We ran r²SCAN on the (11$\bar{2}$0) surface plane of Ba-Pt-Cu compound Ba$_{2}$PtCu (R3m, #160) (8.9-Å-thick slab) and found that its surface formation energy is 0.6 J m-2.

When the (100) surface plane of La-Cu-Ga-Sn compound LaCu$_{2}$GaSn (P4/nmm, #129) (6.6-Å-thick slab) is calculated with r2SCAN+SOC (remark: doubtful: the cells may differ in a second way, such as a distortion that only some of them made, so their differences needn't come from the stated change), the surface formation energy is 1.3 J m-2.

When the (110) surface of AgCu2GaS4 (Pmn21) (9.7 Å film) is calculated with r²SCAN, the surface formation energy is 0.4 J m-2.

We ran r²SCAN on the (010) surface plane of La-Y-Pd-In compound LaYPd$_{2}$In$_{4}$ (Amm2, #38) (4.6-Å-thick slab) and found that its surface formation energy is 1.0 J m-2.